Calculated properties

Formula & Symmetry & Method & Remark & Formation enthalpy [eV per atom] \\
\hline
ordered Hf2CSi0.5Sn0.5 & No. 187 & r2SCAN & - & -0.9 \\
Br6Cs2HgSn & No. 148 & LDA & - & -1.4 \\
Ba2Zn2SiAl & P-6m2 & PBEsol & - & -0.3 \\
MnFePt4Ni4 & P2/m & HSE06 & not the ground state & -0.2 \\